Simulation summary

Q: What does PET-MAD-S 1.6 (machine-learned potential) give for Mo2WO9 [Cmmm] (remark: doubtful: the cell and its end members may not have kept one structure)?
A: The energy of mixing from WO3 and MoO3 in the P6/mmm structure is 5.011 meV/atom.

Q: What does r2SCAN give for orthorhombic W₂MoO₉ [#65] (remark: doubtful: the cell and its end members may not have kept one structure)?
A: The energy of mixing from WO3 and MoO3 in the P6/mmm structure is 0.951 meV/atom.